{"compound": "Fe2(SO4)2(OH)·H2O", "space_group": "P1", "method": "r²SCAN+U", "atomic volume [Å³ per atom]": 10}
{"compound": "LiAg2F4", "space_group": "I-42m", "method": "r²SCAN", "ΔHf [eV per atom]": -1.7}
{"compound": "AuTeCl", "space_group": "P21/c", "method": "HSE06", "theoretical VBM–CBM gap [eV]": 1.4}
{"compound": "Ba3Al2Ge2", "space_group": "Immm", "method": "PBE", "ΔHf [eV per atom]": -0.5}
{"compound": "RbAuF2", "space_group": "Pa-3", "method": "r²SCAN", "ρ [g cm⁻³]": 5.91, "decomposition energy (negative if stable) [meV per atom]": 130, "energy of cohesion [eV per atom]": 3.29}
{"compound": "RbK3O2", "space_group": "P42/mcm", "method": "r²SCAN", "net magnetization [μ_B/atom]": 0.0}
{"compound": "GdCu4In", "space_group": "F-43m", "method": "r²SCAN+rVV10", "ρ [g cm⁻³]": 9.48, "energy of cohesion [eV per atom]": 4.20, "total DOS at the Fermi energy [per eV per atom]": 0.02}
{"compound": "europium(III) oxide (Eu2O3)", "space_group": "R-3c", "experimental value": "Eu2O3 (Ia-3): band gap = 4.5 eV", "method": "r²SCAN", "theoretical min. direct gap [eV]": 0.11}